Q: What does HSE06 on r²SCAN geometries give for a Zn atom (neighbours O at 1.89, 1.99, 2.03 and 2.12 Å; nearest metal Ga at 2.61 Å; 2.71 Å from the defect) at interstitial H (charge 0; as H on metal; nearest metals Zn at 1.7 Å, In at 2.4 Å, Zn at 2.7 Å, Zn at 3.0 Å and Zn at 3.8 Å) in reduced-density amorphous InGaZnO4 (ρ = 5.53 g cm⁻³) (remark: a learned potential made the glass; the structure isn't a minimum in HSE06; this form is never the stable one in HSE06)?
A: The s-orbital spin population in the atom's PAW sphere is -0.003 electrons, the p-projected spin density integrated over the atomic PAW sphere is -0.003 electrons and the d-orbital spin population in the atom's PAW sphere is 0.002 electrons.

Task: estimate the HSE06 on r²SCAN geometries result for an O atom (neighbours Ga at 1.88 Å (which has 5 O), Ga at 1.91 Å (3 O), Ga at 2.02 Å (5 O); 2.14 Å from the defect) at an O vacancy (charge +1; the missing O was bonded to 3 Ga; nearest metals Ga at 1.7 Å, Ga at 2.1 Å, Ga at 2.4 Å, Ga at 2.6 Å and Ga at 3.3 Å) in amorphous form of Ga2O3 (remark: a learned potential made the glass; this form is never the stable one in HSE06).
Answer: s-orbital spin population in the atom's PAW sphere 0.006 electrons and p-projected spin density integrated over the atomic PAW sphere 0.062 electrons

Task: estimate the LAK on r²SCAN geometries result for a Zn atom (neighbours O at 1.91, 1.94, 2.00 and 2.13 Å; nearest metal Zn at 2.77 Å; 5.2 Å from the defect) at an O vacancy (charge +1; the missing O was bonded to 1 Ga and 3 Zn; nearest metals Ga at 1.9 Å, Zn at 2.5 Å, Zn at 2.6 Å, Zn at 2.7 Å and Ga at 3.6 Å) in amorphous Ga-Zn oxide (Ga:Zn = 1:1) (remark: a learned potential made the glass; this form is never the stable one in HSE06).
Answer: s-orbital spin population in the atom's PAW sphere 0.002 electrons, p-projected spin density integrated over the atomic PAW sphere 0.002 electrons and d-orbital spin population in the atom's PAW sphere 0.002 electrons

Task: estimate the LAK on r²SCAN geometries result for an O atom (neighbours Ga at 1.82 Å (which has 4 O), Ga at 2.04 Å (4 O), Ga at 2.05 Å (4 O); 1.6 Å from the defect) at an O vacancy (charge +1; the missing O was bonded to 3 Ga; nearest metals Ga at 1.5 Å, Ga at 1.9 Å, Ga at 2.1 Å, Ga at 3.2 Å and Ga at 3.5 Å) in amorphous indium-gallium oxide (1:5 In:Ga) (remark: a learned potential made the glass; this form is never the stable one in HSE06).
Answer: s-orbital spin population in the atom's PAW sphere 0.015 electrons and p-projected spin density integrated over the atomic PAW sphere 0.081 electrons

Task: estimate the LAK on r²SCAN geometries result for an In atom (neighbours O at 2.10, 2.11, 2.12, 2.14 and 2.36 Å; nearest metal Ga at 3.22 Å; 4.22 Å from the defect) at an O vacancy holding one H (charge 0; as H on metal; the missing O was bonded to 1 In, 1 Ga and 2 Zn; nearest metals In at 2.0 Å, In at 2.0 Å, Zn at 2.1 Å, Ga at 2.6 Å and Zn at 3.3 Å) in amorphous In-Ga-Zn-O (In:Ga:Zn = 1:1:2) (remark: a learned potential made the glass; it may ionize in a larger cell; this form is never the stable one in HSE06).
Answer: s-orbital spin population in the atom's PAW sphere 0.005 electrons, p-projected spin density integrated over the atomic PAW sphere 0.001 electrons and d-orbital spin population in the atom's PAW sphere 0.000 electrons

Task: estimate the LAK on r²SCAN geometries result for an In atom (neighbours O at 2.09, 2.14, 2.17, 2.21 and 2.27 Å; nearest metal Ga at 2.97 Å; 2.28 Å from the defect) with the most spin in its sphere at an O vacancy (charge +1; the missing O was bonded to 2 In, 1 Ga and 1 Zn; nearest metals Zn at 2.1 Å, In at 2.2 Å, In at 2.3 Å, Ga at 2.5 Å and In at 3.3 Å) in amorphous In-Ga-Zn-O (In:Ga:Zn = 1:2:1) (remark: a learned potential made the glass; this form is never the stable one in HSE06).
Answer: s-orbital spin population in the atom's PAW sphere 0.049 electrons, p-projected spin density integrated over the atomic PAW sphere 0.052 electrons and d-orbital spin population in the atom's PAW sphere 0.013 electrons

Q: What does LAK on r²SCAN geometries give for a Zn atom (neighbours O at 1.94, 1.95, 2.03 and 2.04 Å; H at 1.85 Å; nearest metal In at 2.85 Å; 1.85 Å from the defect) at interstitial H (charge 0; as H on metal; nearest metals Zn at 1.8 Å, Zn at 2.0 Å, In at 2.3 Å, In at 3.0 Å and Zn at 3.1 Å) in amorphous In-Zn oxide (In:Zn = 1:3) (remark: a learned potential made the glass; the structure isn't a minimum in HSE06; this form is never the stable one in HSE06)?
A: The s-orbital spin population in the atom's PAW sphere is -0.010 electrons, the p-projected spin density integrated over the atomic PAW sphere is -0.006 electrons and the d-orbital spin population in the atom's PAW sphere is 0.053 electrons.

Task: estimate the HSE06 on r²SCAN geometries result for a Ga atom (neighbours O at 1.84, 1.88, 1.90, 2.09 and 2.10 Å; nearest metal Zn at 3.04 Å; 4.66 Å from the defect) at an O vacancy holding one H (charge 0; as H on metal; the missing O was bonded to 1 In and 2 Ga; nearest metals Ga at 1.6 Å, Ga at 1.9 Å, In at 2.5 Å, Zn at 3.3 Å and In at 3.5 Å) in amorphous In-Ga-Zn-O (In:Ga:Zn = 1:3:2) (remark: a learned potential made the glass; it may ionize in a larger cell; this form is never the stable one in HSE06).
Answer: s-orbital spin population in the atom's PAW sphere 0.004 electrons, p-projected spin density integrated over the atomic PAW sphere 0.004 electrons and d-orbital spin population in the atom's PAW sphere 0.001 electrons

Q: What does LAK on r²SCAN geometries give for a Zn atom (neighbours O at 1.94, 1.95, 1.97 and 2.06 Å; nearest metal In at 3.06 Å; 2.56 Å from the defect) at an O vacancy holding one H (charge 0; as H on metal; the missing O was bonded to 2 In, 1 Ga and 1 Zn; nearest metals In at 1.7 Å, In at 1.8 Å, Ga at 2.5 Å, Zn at 2.6 Å and Zn at 3.2 Å) in amorphous In-Ga-Zn-O (In:Ga:Zn = 2:1:3) (remark: a learned potential made the glass; this form is never the stable one in HSE06)?
A: The s-orbital spin population in the atom's PAW sphere is -0.002 electrons, the p-projected spin density integrated over the atomic PAW sphere is -0.002 electrons and the d-orbital spin population in the atom's PAW sphere is 0.005 electrons.